Calculated properties

AlY [Pm-3m, no. 221] was studied in DFT (PBEsol), where its formation energy per atom equals -0.4 eV atom⁻¹.